reaction IrO(cod)* → Ir(cod)* + O* on Ir(111), cod: 1,5-cyclooctadiene / rev-vdW-DF2 / d(Ir–O) at the transition state for the bond being cleaved: 2.33 Å / imaginary frequency of the transition state (magnitude, rigid slab): 49 cm^-1 / net atomic Bader charges summed over the adsorbate in the transition state: -0.29 e / E_ZPE(TS) − E_ZPE(IS): -0.04 eV